Calculated properties

1. GaAlO3 (Pna21): r²SCAN powder d_eff 0.32 pm/V, largest nonlinear optical coefficient d with fundamental and second harmonic polarised in the same direction 0.67 pm/V, nonlinear optical Miller delta δM 0.022 pm/V
2. MgZnSnF6 (P312), electrons: r2SCAN+SOC Seebeck coefficient S at T = 900 K and doping concentration 1e+18 cm⁻³ -610 μV K⁻¹, Seebeck coefficient S at T = 900 K and doping concentration 1e+19 cm⁻³ -414 μV K⁻¹, Seebeck coefficient S at T = 900 K and doping concentration 1e+20 cm⁻³ -232 μV K⁻¹, Seebeck coefficient S at T = 900 K and doping concentration 1e+21 cm⁻³ -123 μV K⁻¹